[AM05] HfVSn in I4/mmm: density of states within about 0.4 eV of the Fermi energy = 0.709 states/eV per atom